DFT (LDA) gives a (110)-oriented In₄La₃Mg₂ surface in C2/m (9.0 Å thick film) a work function φ of 3.5 eV. DFT-PBEsol gives a (001) slab of Ni₂PtCo₃ (~10 Å thick) a work function φ of 4.8 eV. DFT-r2SCAN predicts that a (112̄0)-oriented ZnHf₂N surface in R3̄m (6.4 Å thick film) has a work function φ of 3.3 eV. rVV10 predicts that a sheet of Cr2Te2BrI in Pmm2 (2 layers) (remark: doubtful) has a work function φ of 5.7 eV.